{"compound": "CdGeN2(11-20)", "space_group": "R3m", "system": "film thickness 10.0 Å", "method": "DFT-PBE", "CBM depth below vacuum [eV]": 5.00}
{"compound": "In3AlSb4", "space_group": "P-43m", "method": "DFT-PBEsol", "V/N [Å3/atom]": 33.2}
{"compound": "LiNaO4(110)", "space_group": "P2/m", "system": "film thickness 5.1 Å", "method": "PBE+D3(BJ)", "D(E) averaged from about 0.2 eV below to about 0.2 eV above E_F [states/eV per atom]": 0.999}
{"compound": "SnSb2Te4", "system": "bismuth-for-antimony substitution (BiSb) in a sheet, 1 in every 8 substituted", "method": "DFT-r2SCAN", "CBM depth below vacuum [eV]": 4.22}
{"compound": "Cu3Ni(11-20)", "space_group": "R-3m", "system": "film thickness 3.7 Å", "method": "DFT-PBE", "work function Φ [eV]": 4.29}
{"compound": "hexagonal diamond Si(11-20)", "space_group": "P63/mmc", "system": "film thickness: 7.7 Å, termination: H", "method": "DFT-PBE", "ionisation energy [eV]": 4.93}
{"compound": "Cu5Ag3O4", "space_group": "P2/m", "system": "lead-for-silver substitution (PbAg) (site 2 of 3), 1 in every 6 substituted", "method": "PW91", "computed widest DOS gap near the Fermi level E_F [eV]": 0.542, "computed E_gap (HOMO-LUMO) [eV]": 0.000}
{"compound": "PtVTi2", "space_group": "Fm-3m", "method": "DFT-r2SCAN", "D(E) averaged from about 0.4 eV below to about 0.4 eV above E_F [states/eV per atom]": 0.768, "spin polarization ratio near the Fermi energy [%]": -55.88, "largest on-site spin moment [Bohr magnetons]": 1.551}